Calculated properties

Q: What does the study of doping limits (r2SCAN+rVV10, against HSE06's band edges) give for stannite Cu$_2$CdSiTe$_4$ [#121]?
A: The n-type doping limit below the conduction band minimum is 0.77 eV, the p-type doping limit relative to the valence band maximum is -0.09 eV and the minimum of the electron and hole doping limits is -0.09 eV.